formula  case  theory  remark  Si 2p3/2 core ionization energy (relative to the vacuum level of the surface with no adsorbate, calibrated using one experimental peak) [eV]  Si 2p3/2 chemical shift referenced to the substrate's own Si 2p3/2 line [eV]  Si 2p3/2 initial-state shift vs. the substrate line [eV]  final-state contribution to the Si 2p3/2 core-level shift relative to the substrate peak [eV]
bare Si(111), with adatoms and rest atoms (2×2)  surface Si atom (bonded to 3 Si, and to Cl of the adsorbate; 0.2 Å above the adsorbate-free surface's top heavy atom) beside reacted SiMe3Cl (split into C3H9Si (on Si) and Cl (on Si)), coverage 0.65 per nm²  r²SCAN ΔSCF on r²SCAN+rVV10 geometries  its lab check passed, but had no case like this; the real surface's full reconstruction is left out; other products may be lower  105.10  1.03  1.04  -0.01